First-principles data

* CuC2N3 (copper(I) dicyanamide) in Cmcm, Li_Cu defect, Δμ from equilibrium with the host's decomposition products: r2SCAN+rVV10 with HSE06 band edges (remark: Its formation energy is below zero at every Fermi level, so either the crystal takes up this defect in bulk, or a competing phase that would limit it isn't listed) formation energy E_f of the defect with charge +1 for a Fermi level at the top of the valence band -0.59 eV, formation energy E_f of the defect with charge 0 for a Fermi level at the top of the valence band -0.23 eV
* bixbyite indium(III) oxide, Zr_In–C_O: DFT-HSE06 (remark: C_O–Zr_In(+7) may not be converged; shallow levels aren't counted) highest stable charge state q_max 7 e
* zinc-blende gallium(III) arsenide, O_As defect: DFT-HSE06 spin magnetic moment in the +1 charge state 0 Bohr magnetons
* rock-salt magnesia, V_Mg–Na_Mg: DFT-HSE06 transition level ε(+/0) measured from the VBM 0.31 eV, transition level ε(+/0) measured down from the CBM 6.23 eV, transition level ε(0/-) measured from the VBM 0.66 eV, transition level ε(0/-) measured down from the CBM 5.88 eV, transition level ε(-/2-) measured from the VBM 1.35 eV, transition level ε(-/2-) measured down from the CBM 5.19 eV
* PdSeO4 in C2/c, (11-1) surface, ending in SeO2 over O: DFT-r2SCAN surface energy per unit area 0.49 J/m2
* (1 1 0) sulvanite Cu3VS4 surface in P-43m, half a layer of Cu termination above S: DFT-r2SCAN energy separation of unfilled surface states below the conduction-band bottom 0.19 eV, isotropic part of the surface stress tensor (positive for tension) 0.1 N/m
* (0 0 1) CaLu2O4 surface in Pnma, O termination above O and Ca: DFT-r2SCAN energy of occupied surface states above the valence band maximum 0.13 eV, energy separation of unfilled surface states below the conduction-band bottom 0.26 eV, isotropic part of the surface stress tensor (positive for tension) 0.0 N/m
* ErMn4Al8 in I4/mmm, (101) surface, ending in half a plane of Al over Al and Mn2Al2 and, on the other side, ending in half a plane of Al over ErMn2Al2: DFT-r2SCAN average surface energy of the two slab faces 1.65 J/m2, mean tensile surface stress averaged over in-plane directions 0.2 N/m
* arsenopyrite-type FeSbS, H_i defect, at the chemical potential limit most favorable to the defect: r2SCAN with HSE06 band edges formation energy E_f of the defect with charge +1 for a Fermi level at the top of the valence band 0.82 eV, formation energy E_f of the defect with charge 0 for a Fermi level at the top of the valence band 2.09 eV, formation energy E_f of the defect with charge -1 for a Fermi level at the top of the valence band 3.59 eV
* NiPt2Ag in R-3m, (10-11) surface, ending in Ag over Pt: DFT-r2SCAN E_vac − EF 4.69 eV
* Ga2SiS in I-42d, Mg on Ga's site, in the growth that favours it most: r2SCAN with HSE06 band edges formation energy E_f of the defect with charge +1 for a Fermi level at the top of the valence band 1.94 eV, formation energy E_f of the defect with charge 0 for a Fermi level at the top of the valence band 2.11 eV, formation energy E_f of the defect with charge -1 for a Fermi level at the top of the valence band 2.88 eV
* SrAl2GeO6 in C2/c, V_Sr defect: r2SCAN with HSE06 band edges (remark: further charges may be stable) transition level ε(-/2-) measured from the VBM 2.16 eV, transition level ε(-/2-) measured down from the CBM 3.45 eV
* AgPaCl6 in C2/m: r2SCAN+rVV10 first-neighbor distance r(Pa–Cl) 2.54 Å, first-neighbor distance r(Ag–Cl) 2.68 Å
* Ge2TeSe in R3m, Te on Ge's site, site 3a at 0 0 0.17: r2SCAN+rVV10 with HSE06 band edges (remark: further charges may be stable) transition level ε(0/2-) measured from the VBM 0.22 eV, transition level ε(0/2-) measured down from the CBM 0.23 eV
* (1 0 0) VRhZn surface in P4/nmm, half a layer of VRhZn termination above VRhZn: DFT-r2SCAN surface energy per unit area 2.38 J/m2
* Ag2GeS3 in Cmc21, (110) surface, ending in GeS2 over Ag: DFT-r2SCAN isotropic part of the surface stress tensor (positive for tension) -0.1 N/m